Computed values

compound  space group  system  theory  remark  result
InGa4AlP6  P3m1  neutral P vacancy (site 1 of 6), 36-atom cell  DFT (PBE)  doubtful: the moment doesn't fit the electron count, so bands are partly filled on this k-mesh  net spin moment of the cell 0.885 μB; largest spin moment on one atom 0.137 μB
willemite-II Si3N4  -  neutral N vacancy, periodic cell with 28 atoms  DFT (PBEsol)  -  net spin moment of the cell 1 μB; largest spin moment on one atom 0.098 μB
ZrPtSi2  Pmn21, no. 31  -  PET-OMat-S (machine-learned potential)  without LO-TO splitting  highest zone-center phonon 355 cm-1
SnPbGe2  P3m1, no. 156  -  PBE+D3(BJ)  doubtful: it includes the strain energy of another functional's geometry  formation energy 0.20 eV/atom